harmonic transition-state theory on optB88-vdW//rev-vdW-DF2 gives bond scission in SiCl2F* yielding SiCl2* + F* on hexagonal MoSi2(10-11) terminated by Si atoms (remark: the same calculation in rev-vdW-DF2 missed its lab check on barriers) a log10 k_fwd (s⁻¹) at 200 °C of 11.6, a log10 k_fwd (s⁻¹) at 300 °C of 11.8, a log10 k_fwd (s⁻¹) at 400 °C of 11.9 and a log10 of the reverse reaction rate per site in s⁻¹ at unit coverages and 300 °C of 9.4.
harmonic transition-state theory on r2SCAN+rVV10//rev-vdW-DF2 gives the F-transfer step from adsorbed MoOF3 to the Mo(321) surface, MoOF3* → MoOF2* + F* (remark: the same calculation in rev-vdW-DF2 missed its lab check on barriers) a log10 k_fwd (s⁻¹) at 200 °C of 12.5, a log10 k_fwd (s⁻¹) at 300 °C of 12.6, a log10 k_fwd (s⁻¹) at 400 °C of 12.6 and a log10 of the reverse reaction rate per site in s⁻¹ at unit coverages and 300 °C of 5.6.
harmonic transition-state theory on RPBE//rev-vdW-DF2 predicts that the F-transfer step from adsorbed SiF3 to the Ir(111) surface, SiF3* → SiF2* + F* has a log10 k_fwd (s⁻¹) at 200 °C of -4.7, a log10 k_fwd (s⁻¹) at 300 °C of -1.6, a log10 k_fwd (s⁻¹) at 400 °C of 0.6 and a log10 of the reverse reaction rate per site in s⁻¹ at unit coverages and 300 °C of 8.7.
harmonic transition-state theory on r2SCAN+rVV10//rev-vdW-DF2 predicts that *NbBr5 + *SiI3 → *NbBr4 + *SiBrI3 on Si-terminated NbSi2(10-12) (remark: the same calculation in rev-vdW-DF2 missed its lab check on barriers; further bonds break past the saddle) has a log10(k_f/s⁻¹) at 200 °C, per site at unit coverages of 1.3, a log10(k_f/s⁻¹) at 300 °C, per site at unit coverages of 3.3, a log10(k_f/s⁻¹) at 400 °C, per site at unit coverages of 4.7 and a log10 of the reverse reaction rate per site in s⁻¹ at unit coverages and 300 °C of 7.0.